Simulation summary

| compound | space group | system | method | electron affinity [eV] |
|---|---|---|---|---|
| In2AlPAs2 | Imm2 | (010) surface, 18.7 Å film | DFT-PBEsol | 4.09 |